| Formula | Space group | System | Method | Remark | Result |
|---|---|---|---|---|---|
| (101) surface of α-cristobalite SiO2 with a single-silanol density of 4.9 nm⁻² | - | surface Si atom (bonded to 4 O, and to N of the adsorbate; 1.2 Å below the adsorbate-free surface's top heavy atom) beside the adsorbed product of the step O-AlMe2* + N2H4 → O-AlMe(NHNH2)* + CH4 (earlier: AlMe3 monomer binds at O-H and loses Me as CH4), 0.61 nm⁻² coverage | r²SCAN on r²SCAN+rVV10 geometries | the product may have lower forms | atoms-in-molecules (AIM) charge on Si in the ground state 3.23 e; Bader charge of Si with the core hole (hole charge included) 3.37 e |
| bare (010) face of beta-Ga2O3 | - | Si atom (in H8NSi3; bonded to 3 H and N; Si-N 1.84 Å) of reacted trisilylamine (split into H8NSi3 (on Ga and O) and H (on Ga)), 0.73 nm⁻² coverage | r²SCAN on r²SCAN+rVV10 geometries | the surface is metastable, as it has a lower form; other products may be lower | atoms-in-molecules (AIM) charge on Si in the ground state 2.70 e; Bader charge of Si with the core hole (hole charge included) 1.91 e; Bader electron gain ΔN of the adsorbate in response to core ionization (overestimates the transferred charge) 0.19 |
| hydroxylated rutile SnO2(110) (OH_t 4.7 nm⁻², OH_br 4.7 nm⁻²) | - | Si atom (in SiH3; bonded to 3 H, and to O of the surface) of the adsorbed product of the step O-H* + SiH3(NiPr2) → O-SiH3* + HNiPr2, 0.78 nm⁻² coverage | r²SCAN on r²SCAN+rVV10 geometries | the product may have lower forms | atoms-in-molecules (AIM) charge on Si in the ground state 2.78 e; Bader charge of Si with the core hole (hole charge included) 2.22 e; Bader electron gain ΔN of the adsorbate in response to core ionization (overestimates the transferred charge) 0.28 |
| 4H-SiC | P63mc | Be on Si's site next to Ti on Si's site, 4H polytype, charge -2, on the Si site with 4 C at 1.89 to 1.90 Å and the Si site with 4 C at 1.88 to 1.89 Å | r2SCAN | - | atoms-in-molecules (AIM) charge of one silicon atom 3.7 Å from the defect's center 2.72 e; average net Bader charge of 2 silicon atoms at a distance of 4.0 Å from the defect centre 2.73 e; average net Bader charge of 2 silicon atoms at a distance of 4.3 Å from the defect centre 2.73 e |
| hydroxylated α-Al2O3(1-102) surface with 4.1 terminal and 4.1 bridging OH groups per nm² | - | Si atom (in C3H9Si; bonded to 3 C, and to O of the surface) of reacted SiMe3Cl (split into C3H9Si (on O) and Cl (on Al)), 0.82 nm⁻² coverage | r²SCAN on r²SCAN+rVV10 geometries | other products may be lower | atoms-in-molecules (AIM) charge on Si in the ground state 2.89 e; Bader charge of Si with the core hole (hole charge included) 2.14 e; Bader electron gain ΔN of the adsorbate in response to core ionization (overestimates the transferred charge) 0.21 |
| AlRu | Pm-3m, no. 221 | Si(Al), CsCl-type structure, 108-site supercell | r2SCAN | - | Bader charge on Si 0.59 e; minimum Si-Ru distance 2.53 Å; off-centre shift of silicon relative to its lattice site 0.00 Å; coordination number of Si 8; trace of the relaxation volume tensor -2.3 Å³; isotropic part of the elastic dipole tensor -3.2 eV |
| MoC | P-6m2, no. 187 | Si(Mo) | r2SCAN | - | Bader charge on Si 1.86 e; Si site moment, m(Si) 0 μ_B; trace of the relaxation volume tensor -0.8 Å³; minimum Si-C distance 2.08 Å; minimum Si-Mo distance 2.60 Å |
| clean (010)-oriented NiSi surface (Pnma convention, b shorter than a and c) | - | surface Si atom (bonded to 4 Ni and Si, and to C of the adsorbate; level with the adsorbate-free surface's top heavy atom) beside intact adsorbed Ru(EtCp)2, 0.44 nm⁻² coverage | r²SCAN on r²SCAN+rVV10 geometries | the thin slab distorts; the surface is metastable, as it has a lower form; partly dissociated, with a bond stretched by over 18% | atoms-in-molecules (AIM) charge on Si in the ground state 0.84 e; Bader charge of Si with the core hole (hole charge included) -0.03 e |
| adsorbate-free Pd (111) facet | - | Si atom (in Cl2Si; bonded to 2 Cl, and to 3 Pd of the surface) of reacted SiH2Cl2 (split into Cl2Si (on Pd) and 2 × H (on Pd)), 0.95 nm⁻² coverage | r²SCAN on r²SCAN+rVV10 geometries | other products may be lower | atoms-in-molecules (AIM) charge on Si in the ground state 2.11 e; Bader charge of Si with the core hole (hole charge included) 1.16 e; Bader electron gain ΔN of the adsorbate in response to core ionization (overestimates the transferred charge) 1.52 |
| p(2×2) asymmetric-dimer reconstruction of clean Si(100) | - | surface Si atom (bonded to 3 Si, and to C of the adsorbate; 0.3 Å below the adsorbate-free surface's top heavy atom) beside intact adsorbed Pt(MeCp)Me3, 0.85 nm⁻² coverage | r²SCAN on r²SCAN+rVV10 geometries | partly dissociated, with a bond stretched by over 18%; at best metastable, as a reacted form is lower | atoms-in-molecules (AIM) charge on Si in the ground state 0.66 e; Bader charge of Si with the core hole (hole charge included) -0.74 e |
| cubic Y2O3 | - | Si(Y)-Zr(Y), charge 0, on the Y site with 6 O at 2.25 to 2.33 Å, atom: Si with 3 O at 1.70 to 1.71 Å and 3 Y at 2.91 to 3.02 Å, part of the defect | r2SCAN | - | QTAIM atomic charge of Si in the ground state 1.84 e |